CrNdS3 (space group Pnma) / r²SCAN / E_f -1.7 eV/atom